DFT results

Crystal  Case  Method  Remark  Result
bare Ru(0001)  surface Ru atom (bonded to 9 Ru, and to Cl of the adsorbate; level with the adsorbate-free surface's top heavy atom; one of 3 alike) beside adsorbed atomic Cl, coverage 0.99 per nm²  RPBE ΔSCF on r2SCAN+rVV10 geometries  -  Ru 3d5/2 XPS peak position on a Fermi-referenced binding-energy scale calibrated with one measured line 279.74 eV; Ru 3d5/2 chemical shift referenced to the substrate's own Ru 3d5/2 line -0.25 eV
bare RuAl (110) substrate  surface Ru atom (bonded to H, 6 Al and 4 Ru, and to Al of the adsorbate; 0.1 Å above the adsorbate-free surface's top heavy atom; one of 2 alike) beside intact adsorbed AlH3(NMe3), areal coverage of 1.00 per square nanometer  r2SCAN ΔSCF on r2SCAN+rVV10 geometries  its lab check passed, but had no case like this; partly dissociated, with a bond stretched by over 18%; its calibration, in a metal, may not carry over  Ru 3d5/2 XPS peak position on a Fermi-referenced binding-energy scale calibrated with one measured line 278.99 eV